ωB97X-D3(BJ) predicts that gaseous SbCl2(OtBu)⁻ (doublet, anion of: (tert-butoxo)dichloroantimony) has a net atomic charge of antimony in the Hirshfeld scheme of 0.27 e, a Hirshfeld (stockholder) charge of each Cl atom of -0.46 e, a total Hirshfeld charge of the OC(CH₃)₃ fragment of -0.36 e, a Hirshfeld spin on Sb of 0.80, a Hirshfeld Nα − Nβ for each Cl atom of 0.06 and a Hirshfeld spin population on the tert-butoxide ligand of 0.09.

r²SCAN+rVV10 gives the band of the rock of CH3 bonded to N (mixed with the antisymmetric N-C stretch of CH3 bonded to N; the 3rd highest in wavenumber of 3 such; 2 modes per cell) at the reacting site before the step SiMe3* → SiMe2* + Me* (earlier: SiMe3(NMe2) dissociates at its bond to NMe2) on bare ruthenium (0001) substrate (1.0 nm² cell) (remark: such values missed their lab check in r2SCAN+rVV10) a lowest harmonic normal-mode frequency within the band of 1040 cm-1 and a ν̃_harm of the band's highest-wavenumber component of 1066 cm-1.

r²SCAN + Landauer transport predicts that tungsten occupying ruthenium sites at a Σ7 (321)/[-111] symmetrical tilt boundary in RuAl with the CsCl structure (1.0 solute atoms per nm²) (remark: this method missed its lab check on pure metals' clean boundaries; may not be converged) has a solute-induced increase in specific grain boundary resistance of -0.010 fΩ m², an ASR (area-specific resistance) of 1.10 fΩ m², a ⟨R⟩, average electron reflection probability of 60.2 % and an area-normalised Landauer conductance, G/A of 0.5446 ×10¹⁵ S/m².

optB88-vdW//rev-vdW-DF2 predicts that CO-precovered Mo(110) (8.0 CO per nm²) with adsorbed Mo(PF3)6 (1.75 nm² cell) (remark: the same calculation in rev-vdW-DF2 missed its lab check on clean surfaces) has a binding energy to the surface (negative if bound) of -0.86 eV and a ΔΔE_ads vs. clean surface (positive = weaker binding) of -0.21 eV.

DFT (PBEsol) predicts that Tb-substituted m-phase HfO2 (P21/c) with a Tb cation fraction of 18.8% and a compensating O-vacancy fraction of 4.69% (stress-free, one quasi-random Hf26Tb6O61 cell) has a one third of the trace of the static dielectric tensor at fixed strain of 17.7, a lowest principal static dielectric constant at constant strain of 15.7, an intermediate principal static dielectric constant at constant strain of 18.2 and an ε_max^S (static, largest principal value) of 19.3.

RPBE gives a single C adatom on the Pd(100) surface (remark: not checked against measurements; the program warned about an electronic state; the slab's magnetism may be an artefact) an Eb of the adatom relative to the free atom (negative = bound) of -7.539 eV.

hybrid DFT (HSE06) gives Mo replacing Al in corundum (Al2O3) (charge 0, spin 3/2, about C3 symmetry, nucleus: Al with 6 O at 1.85 to 2.00 Å, 3.53 Å from the atom with the most spin, mean of 3 alike) a ²⁷Al nuclear quadrupole coupling constant (NQCC) of -4.26 MHz, a η of 0.51, a spin density integrated over the atom's Voronoi cell of 0.004 electrons, a s-projected spin magnetization within the atom's PAW sphere of 0.002 electrons, a p-orbital spin population in the atom's PAW sphere of 0.002 electrons and a d-orbital spin population in the atom's PAW sphere of 0.001 electrons.

r²SCAN ΔSCF predicts that a defect pair of Al replacing B and antisite B on the N sublattice in hexagonal BN (at the measured lattice, charge -2, atom: Al with 2 N at 1.77 Å and 1 B at 1.88 Å, part of the defect) (remark: such values missed their lab check, which had only other elements) has an Al 2p BE shift referenced to the aluminum-on-boron defect with charge 0 of -2.54 eV, an Al 2p initial-state CLS vs. Al_B (q = 0) of -2.05 eV and an Al 2p XPS shift due to final-state effects (referenced to aluminum substituting for boron in the 0 charge state) of -0.49 eV.